Simulation summary

formula, symmetry, system, theory, remark, result
"Co(MeCp)2 adsorbed on hydroxylated α-Al2O3(0001), with 15.3 bridging OH per nm²", -, 0.73 intact molecules per nm², RPBE-D3//r2SCAN+rVV10, not checked against measurements, binding energy to the surface (negative if bound) -0.85 eV
reaction SiH2(CF3)(g) → SiH2(g) + CF3(g), -, -, CCSD(T)//ωB97X-D3(BJ), not checked against measurements, bond cleavage energy at 0 K 2.61 eV
the gas-phase dissociation RuEt(CO)2⁻ → Ru(CO)2⁻ + C2H5, -, -, ωB97M-V//ωB97X-D3(BJ), "not checked against measurements; unsure, as CCSD(T) disagrees", dissociation energy at 0 K 2.95 eV
zirconium nitride ZrN, No. 225, "shear plane (001), shear direction [110], remaining stresses zero", RPBE, -, true (Cauchy) shear stress when sheared by 1.4% 1.62 GPa; true (Cauchy) shear stress when sheared by 3.5% 4.07 GPa; true (Cauchy) shear stress when sheared by 7% 8.26 GPa; true (Cauchy) shear stress when sheared by 10.5% 12.6 GPa; true (Cauchy) shear stress when sheared by 14% 16.8 GPa; true (Cauchy) shear stress when sheared by 17.5% 20.6 GPa
a-InGaZnO4 with OH coverage of 6.9 nm⁻², -, "O atom (bonded to 2 H, and to Ga of the surface; donating an H bond to O) of intact adsorbed H2O, adsorbed at a surface density of 0.86 × 10¹⁴ per cm²", HSE06 ΔSCF on r2SCAN+rVV10 geometries, "its lab check passed, but had no case like this; one small patch, and a learned potential made the glass; the surface is metastable, as it has a lower form", "O 1s BE (vs. E_vac of the adsorbate-free surface, one-point calibration to experiment) 537.76 eV; O 1s core-level shift with respect to the substrate line 3.23 eV"
ionization of the monoanion [VOF4(H2O)]⁻ to the dianion [VOF4(OH)]²⁻ and H⁺ in aqueous media, -, -, ωB97M-V/SMD//B3LYP-D4 with no outer waters and a literature proton hydration energy, this method missed its lab check; the method's mean absolute error on like measurements is 4.1 log units, "dissociation constant (pKa, 25 °C) 12.4; standard reaction Gibbs energy at 25 °C 70.7 kJ/mol"
interstitial H near the interface of Si3N4 on the polar faces of Al0.25Ga0.75N, -, "1.7 Å into the amorphous Si3N4 from interface 1, the metal face, (0001), of Al0.25Ga0.75N against Si3N4, bonded to 1 N at charge +1, bonded to 1 Ga at charge -1", HSE06 hybrid DFT, one site in one model; the defect moves or rebonds away from this site, "total spin magnetisation in charge state +1 0.00 μ_B; nearest-neighbor distance of the H atom, to N, charge state +1 1.037 Å; intrinsic atomic orbital charge, H atom, q = +1 0.31 e"
gas-phase dissociative ionization e⁻ + FeMe2 → FeMe⁺ + CH3 + 2 e⁻, -, -, B2GP-PLYP-D3(BJ)//ωB97X-D3(BJ), not checked against measurements, thermodynamic threshold energy at 0 K 9.62 eV
F-terminated amorphous SiO2 (4.1 F nm⁻²), -, "Hf atom (bonded to 4 Cl, and to F of the surface) of intact adsorbed HfCl4, adsorbed at a surface density of 0.69 × 10¹⁴ per cm²", HSE06 ΔSCF on r2SCAN+rVV10 geometries, "not checked against measurements; one small patch, and a learned potential made the glass; the surface is metastable, as it has a lower form; less sure for a transition metal in a compound", shift in Hf 4f7/2 core ionisation energy relative to hafnium attached to 4 Cl in HfCl4 gas -0.62 eV
the gas-phase reaction Zr(MeCp)2Me(OMe) + H2O → Zr(MeCp)2Me(OH) + MeOH, -, -, CCSD(T)//PBE0-D3(BJ), not checked against measurements; the saddle lies below the separated products; the barrier from the reactants' complex may be much higher, "apparent enthalpy barrier of the single step at 298 K, relative to infinitely separated reactants 10.4 kJ/mol"
β-SiC, -, "vacancy on the C sublattice paired with substitutional P on the Si site (V_C–P_Si), 3C polytype, charge +2, C3v symmetry, atom: the defect's P, with 3 C as neighbours", r2SCAN meta-GGA, -, largest principal self-force constant with all other atoms frozen 24.1 eV/Å²; middle eigenvalue of the on-site force-constant matrix with all other atoms held fixed 24.0 eV/Å²; smallest eigenvalue of the on-site force-constant matrix with all other atoms held fixed 13.0 eV/Å²
"aqueous SiF3-OSi(OH)3 + H2SO4 reaction (Si–O cleavage, SiO2 cluster model)", -, "3 extra explicit H2O, [preassociated etchant] = 1 M, associative alternative to the lowest-energy path found", ωB97M-V/SMD//B3LYP-D4, "this method missed its lab check; rough, as a constrained structure stands in for a saddle", "effective activation Gibbs energy at 25 °C (maximum rise above the lowest preceding minimum, reactants included) 60.0 kJ/mol"
H_i near the interface of Al0.5Ga0.5N grown pseudomorphically on GaN(0001), -, "in GaN, 5.3 Å from the Ga-face GaN(0001)/Al0.5Ga0.5N interface (no. 1), bonded to 1 N for q = +1 and 3 Ga for q = -1", HISS, one site in one model; the same calculation in HSE06 missed its lab check, effective correlation energy U_eff at charge state 0 -1.92 eV
the reaction RhCl(PF3)* → RhCl* + PF3* on Rh(111) precovered with 2.0 CN per nm², -, 1.01 nm² cell, r2SCAN+rVV10//rev-vdW-DF2, "the same calculation in rev-vdW-DF2 missed its lab check on clean surfaces' barriers; the barrier may be too high, as the path starts above the reactants' lowest state; the slab's lower magnetic state isn't used", "transition-state energy relative to the adsorbed reactant 1.11 eV; reverse Ea relative to isolated adsorbed products 1.47 eV; ETS(covered) − ETS(clean), both relative to the gas phase 0.19 eV"
"Ni-substituted Pbca HfO2 (antipolar orthorhombic), Ni/(all cations) = 9.38%, compensating O vacancy site fraction = 4.69%", -, "relaxed lattice parameters and positions (zero stress), one Hf29Ni3O61 SQS, no configurational averaging", HSE06 on r2SCAN+rVV10 geometries, not checked against measurements; an electronic state is unsure, relative energy with respect to the ferroelectric Pca2_1 phase -8.2 meV per formula unit
Sc-doped zinc-blende AlN (20.8% of cations replaced), -, "relaxed lattice parameters and positions (zero stress), one Al38Sc10N48 SQS, no configurational averaging", r2SCAN+rVV10, -, average Bader charge per Al atom 2.49 e; average Bader charge per Sc atom 1.87 e; average Bader charge per N atom -2.36 e
the gas-phase abstraction BCl3 + CH3 → BCl2 + CH3Cl, -, -, transition-state theory with Eckart tunneling on PBE0-D3(BJ)//ωB97X-D3(BJ), -, "log10 k at 100 °C (high-pressure limit, k in cm³ molecule⁻¹ s⁻¹) -30.1; log10 k at 200 °C (high-pressure limit, k in cm³ molecule⁻¹ s⁻¹) -26.4; log10 k at 300 °C (high-pressure limit, k in cm³ molecule⁻¹ s⁻¹) -23.9; log10 k at 400 °C (high-pressure limit, k in cm³ molecule⁻¹ s⁻¹) -22.2"
wurtzite GaN with Be on 12.5% of the cation sites and compensating vacancies on 4.17% of the N sites, -, "stress-free, one quasi-random Ga42Be6N46 cell, single domain", DFT-LDA, the same calculation in r2SCAN+rVV10 missed its lab check, "d33 piezoelectric coefficient 2.8 pm/V; d31 piezoelectric coefficient -1.5 pm/V; d15 piezoelectric coefficient -3.4 pm/V; d33,f of a substrate-clamped film along the c axis 2.05 pm/V"
amorphous In-Ga-Zn-O (In:Ga:Zn = 3:1:2), -, "mean spectrum of 8 random O atoms, no defects, quench #2, broadening = 1 eV, energy calibrated to expt. ZnO peak", r2SCAN with half a core hole, such values missed their lab check; a learned potential made the glass, O K-edge absorption onset at a cross section of 0.25 Mb 531.80 eV; centroid energy of the O K-edge absorption spectrum between 528 and 548 eV 538.68 eV; photon energy of the 1st of 3 absorption maxima at the oxygen K edge 534.6 eV; O K-edge photoabsorption peak location (no. 2 of 3) 536.9 eV; energy position of peak 3 of 3 in the O K-edge absorption spectrum 546.4 eV
gas-phase reaction Ru(thd)2(CO)2 + H2 → RuH(thd)(CO)2 + Hthd, -, "thd: 2,2,6,6-tetramethyl-3,5-heptanedionato", PBE0-D3(BJ), not checked against measurements, enthalpy change of the reaction at 298 K 48.8 kJ/mol; entropy change of the reaction at 298 K and 1 bar 97 J/(mol K)
hexagonal La2O3, P-3m1, Er on La's site, HSE06 hybrid DFT, this charge state isn't settled, "r_min(Er–O), charge state q = -2 2.18 Å; Er displacement from the ideal lattice site, charge state -2 0.12 Å"
"NH* + * → H* + N* on Si-terminated Mo3Si(110), with * a surface site", -, -, rev-vdW-DF2, this method missed its lab check, transition-state energy relative to the adsorbed reactant 1.43 eV
Ba-substituted perovskite SrTiO3 (4 Ba on Sr sites per 8 formula units), -, "one quasi-random cell, (001) film at -3% biaxial strain, space group P42mc, pseudocubic axes a ≤ b", DFT-LDA, not checked against measurements; for one orientation of the dopants; omits the quantum motion that keeps real SrTiO3 non-polar; includes local shifts around the defects, site-averaged Ti polar displacement δa 0.000 Å; site-averaged Ti polar displacement δb 0.000 Å; average Ti polar off-centering along c 0.211 Å
amorphous Na2Si2O5, -, "reaction Na-O + H2O → Na-OH + H-O of one molecule with one Na-O bond, at one 2.2 Å bond picked as typical, with the attacked Na bonded to 6 O, and the leaving O to 1 Si and 3 Na at angles of 93°, 103° and 124° to the bond", r2SCAN on r2SCAN+rVV10 geometries, "barely checked against measurements; a learned potential made the glass; other bonds change too; probably about 0.2 eV too low, to judge by coupled cluster on molecules; the search is unsure in glasses with a metal; the attacked bond doesn't fully break", transition-state energy relative to the gas-phase molecule and pristine glass 0.44 eV
"antipolar orthorhombic Hf0.5Zr0.5O2 (space group Pbca) with substitutional scandium at 6.25% of cation sites, charge-compensating vacancies at 1.56% of O sites and uncompensated vacancies at another 1.56% of O sites", -, "relaxed lattice parameters and positions (zero stress), one Hf15Zr15Sc2O62 SQS, no configurational averaging", r2SCAN+rVV10, -, effective coordination number of scandium 5.9; average bond length of Sc 2.129 Å; effective coordination number of hafnium 6.7; average bond length of Hf 2.130 Å; effective coordination number of zirconium 6.6; average bond length of Zr 2.144 Å
Pt, Fm-3m, O migration by the interstitial mechanism, r2SCAN meta-GGA, "this method missed its lab check on diffusivities; run without spin, though r2SCAN would give the crystal moments", migration energy for three-dimensional diffusion excluding zero-point energy 1.66 eV; activation barrier for 3D migration including zero-point vibrational energy 1.62 eV
SiO2 cluster model Si(OH)2F-OSi(OH)3 in the intermediate state of its Si–O bond-breaking reaction with OH⁻ in water, -, "6 further explicit waters, etchant at 1 mol/L, associative path; at this point: adduct", ωB97M-V/SMD//B3LYP-D4, -, Si-O Wiberg bond order (bond to the leaving group) 0.57; partial charge on the central Si from IAO population analysis 1.90 e; IAO charge on the leaving O -1.04 e
F-terminated β-Ga2O3(010) (11.6 F/nm²), -, "reaction Ga(hfac)* + F* + Hhfac(g) → Ga(hfac)2* + HF(g) at a top Ga atom (originally bonded to 3 F and 2 O), periodic surface cell, 1.37 nm² in area", rev-vdW-DF2//r2SCAN+rVV10, "not checked against measurements; a state may be metastable; the surface is metastable, as it has a lower form", reaction energy of the ligand's uptake 0.60 eV
"Si3Ge:P (host space group P-4m2, [P] = 3.8×10²⁰ cm⁻³, 3.12% of Ge sites)", -, "ordered alloy, periodic dopants in charge state q = 0, undoped lattice parameters from r2SCAN, w/o SOC", TASK on r2SCAN geometries, not checked against measurements, "M_rms·V_cell for dopant scattering of electrons (q = 0.57 Å⁻¹, states 0.21 eV from Ec) 4 eV Å³"
pair of neutral V and Ge atoms in vacuum, -, "lowest state identified, spin-unrestricted SCF", scalar-relativistic r2SCAN, -, expectation value of the S² operator with the atoms 1.2 Å apart 3.79; expectation value of the S² operator with the atoms 1.3 Å apart 3.80; expectation value of the S² operator with the atoms 1.4 Å apart 3.80; expectation value of the S² operator with the atoms 1.5 Å apart 3.80; expectation value of the S² operator with the atoms 1.6 Å apart 3.82; expectation value of the S² operator with the atoms 1.8 Å apart 3.97
clean TiN(100), -, "Cl atom (bonded to Ta, and to Ti of the surface; one of 4 alike) of intact adsorbed TaCl5, adsorbed at a surface density of 0.86 × 10¹⁴ per cm²", RPBE ΔSCF on r2SCAN+rVV10 geometries, "its lab check passed, but had no case like this", "Cl 2p3/2 BE (vs. EF, one-point calibration to experiment) 199.28 eV"
first intermediate in the aqueous cleavage of the Si-N bond of Si(OSiH3)(NH2)2-NHSiH3 (a cluster model of silicon oxynitride) by F⁻, -, "3 further explicit waters, etchant at 1 mol/L, associative path; at this point: adduct", ωB97M-V/SMD//B3LYP-D4, -, Si-N Wiberg bond order (bond to the leaving group) 0.73; partial charge on the central Si from IAO population analysis 1.77 e; IAO charge on the leaving N -1.18 e; Si–F Wiberg index for the newly created bond 0.41